Calculated properties

harmonic transition-state theory on rev-vdW-DF2 run on reaction Cu(cod)* → Cu(cyclo[CCH2CH2CHCHCH2CH2CH])* + H* on Al/Cu-terminated θ-CuAl2(101), cod: 1,5-cyclooctadiene (remark: this method missed its lab check on barriers) finished: log10(k_f/s⁻¹) at 200 °C = 2.3, log10(k_f/s⁻¹) at 300 °C = 4.1, log10(k_f/s⁻¹) at 400 °C = 5.4, 300 °C reverse rate constant per site at unit coverages, log10(k/s⁻¹) = 4.1